First-principles data

monoclinic Al$_{4}$ZnCdO$_{8}$ (No. 8)
functional: LDA
theoretical largest eigenvalue gap in the neighborhood of the Fermi level: 2.060 eV
theoretical energy of the lowest unoccupied state relative to the highest occupied state: 2.060 eV

TiAlO3 (R-3), Sn substituting for Ti, 1 in 8
functional: HSE03
net spin magnetization integrated over the cell: 8 μB
largest local spin magnetic moment μ$_{spin}$: 0.893 μB

VSiC2 (P63mc)
functional: PBEsol
D(E) averaged from about 0.4 eV below to about 0.4 eV above E$_{F}$: 0.533 states/eV per atom

monoclinic CuCo (100) surface (No. 12), d$_{slab}$ = 4.0 Å
functional: AM05
remark: doubtful: it includes the strain energy of another functional's geometry
surface energy γ: 2.43 J/m2

tetragonal InPd (No. 123), In-site Hg, 25% Hg-doped, under +1% (001) epitaxial strain
functional: PW91
D(E) averaged from about 0.4 eV below to about 0.4 eV above E$_{F}$: 0.416 states/eV per atom

BaSnF4 (P4/nmm), neutral F vacancy (next to 1 Sn), 24-atom cell
functional: vdW-DF-cx
theoretical largest eigenvalue gap in the neighborhood of the Fermi level: 2.888 eV
theoretical energy of the lowest unoccupied state relative to the highest occupied state: 0.000 eV

trigonal Hf$_{3}$SeS$_{5}$ (No. 157)
functional: PBE+D3(BJ)
volume: 22.1 Å³/atom

1H-AlCaSi (11$\bar{2}$0) surface, d$_{slab}$ = 10.5 Å
functional: r²SCAN
work function: 4.18 eV

alpha-gallia (10$\bar{1}$1) surface, d$_{slab}$ = 6.2 Å
functional: HSE06@PBE
theoretical minimum direct band gap: 4.446 eV
lab value: bulk Ga2O3 (α (corundum), R-3c): smallest direct gap = 5.3 eV

GaNbS2Se2 (Pm), neutral Ga vacancy, 24-atom cell
functional: r2SCAN+D3(BJ)
net spin magnetization integrated over the cell: 0.999 μB
largest local spin magnetic moment μ$_{spin}$: 0.214 μB

KTl2Bi3S6 (C2/m)
functional: AM05
remark: doubtful: it includes the strain energy of another functional's geometry
ΔH$_{mix}$ relative to TlBiS$_{2}$ (R$\bar{3}$m) and KBiS$_{2}$ (R$\bar{3}$m): -2.237 meV per atom

cubic cesium hexaiodostannate(IV) (No. 225), (111) face, d$_{slab}$ = 20.0 Å
functional: PBEsol
electron affinity χ: 5.49 eV

trigonal Ga$_{2}$PAs (11$\bar{2}$0) surface (No. 156), d$_{slab}$ = 7.8 Å
functional: PET-MAD-S 1.6+D3(BJ) (machine-learned potential)
surface energy γ: 0.82 J/m2

cubic AlAgRbKF$_{6}$ (No. 216), neutral F vacancy defect, 40-atom supercell
functional: PBEsol
net spin magnetization integrated over the cell: 1 μB
largest local spin magnetic moment μ$_{spin}$: 0.160 μB

In2SeS (Pm), sheet, 1 layer
functional: r2SCAN+D3(BJ)
electron affinity χ: 4.24 eV

orthorhombic Al$_{3}$Ga$_{2}$Sb$_{5}$ (100) surface (No. 44), d$_{slab}$ = 8.7 Å
functional: SCAN
electron affinity χ: 4.05 eV

monoclinic ZnMgCl$_{4}$ (No. 12), Mg-site Bi, (100) biaxial strain ε = +1.6% ({0001} in hexagonal indices), substitution fraction 1/6
functional: optB88-vdW
remark: doubtful: it includes the strain energy of another functional's geometry
ΔE$_{sub}$: 5.22 eV

α-sodium disulfide (10$\bar{1}$0) surface, d$_{slab}$ = 11.0 Å
functional: PBEsol
mean NN distance: 2.453 angstrom
height difference between the highest and lowest nuclei in the film: 8.771 angstrom
shortest interatomic distance d$_{min}$: 2.128 angstrom

Cu2Sb-type diiron arsenide, neutral As vacancy defect, 24-atom simulation cell, As-rich chemical potentials
functional: PBE
remark: doubtful
formation energy E$_{f}$: 2.06 eV

hexagonal TiZrN$_{2}$ (11$\bar{2}$0) surface (No. 187), d$_{slab}$ = 6.1 Å
functional: PW91
work function: 3.51 eV

rhombohedral GaInO$_{2}$ (No. 160), nanosheet, 3 monolayers
functional: LDA
cleavage energy: 0.45 J/m2

cubic indium(III) arsenide (No. 205)
functional: PBEsol
length of lattice vector a: 7.423 angstrom

monoclinic Si$_{5}$GeSn$_{4}$ (No. 8)
functional: MACE-MPA-0 (machine-learned potential)
bulk modulus: 62 GPa

rhombohedral SnSiGe$_{2}$ (No. 160)
functional: PBEsol
formation energy per atom: 0.08 eV atom⁻¹